Task: estimate the PBEsol result for cubic BaTiO3 (Pm-3m) (+3% shear strain between [001] and [110]).
Answer: average nearest-neighbor distance 2.145 Å, minimum first-shell coordination distance d_min of Ba 2.779 Å and longest Ba–neighbour distance in the first coordination sphere 2.838 Å

Q: What does TASK give for wurtzite-derived beryllium silicon nitride (-1.5% biaxial (010) strain at constant perpendicular cell length)?
A: The conduction-band effective mass is 0.45 m_e.

Task: estimate the TASK result for orthorhombic Ca3YNP2 (Immm) (uniaxially strained by -1.5% along [001]).
Answer: calculated E_gap 1.6 eV

Task: estimate the PET-OMat-S (machine-learned potential) result for tetragonal ZrNbTa2Ge2 (P4mm).
Answer: wavenumber of the lowest-lying optical phonon at the Brillouin zone centre (negative if imaginary) 92.56 cm^-1